Simulation summary

B6CuNi5 (space group Amm2)
functional: r²SCAN
density: 7.25 g/cm³
energy above competing phases: 68 meV/atom
cohesive energy: 5.47 eV/atom
states at Fermi level: 0.36 per eV per atom

Se3Y2 (space group C2/m)
functional: r²SCAN+rVV10
net magnetic moment: 0.00 μB/atom

O22Ta7Y3 (space group P321)
functional: HSE
computed band gap: 4.39 eV

Hf3Sc2 (space group Cmcm), (100) face
functional: GGA-PBEsol
work function: 3.08 eV

FeHfP (space group Pnma)
functional: r²SCAN
largest atomic moment: 2.13 μB
magnetisation: 0.00 T
size of the spin polarisation at Fermi level: 0.00 %
lead of parallel spins over the best other order: -49 meV per magnetic atom

HfIr4Sc2Ti (space group Pmm2)
functional: r²SCAN
net magnetic moment: 0.00 μB/atom

NiPd3 (space group P4/nmm)
functional: r²SCAN
formation energy: 0.00 eV/atom

Al2Cr2Se5 (space group P63/mmc)
functional: r²SCAN+rVV10
formation energy: -0.83 eV/atom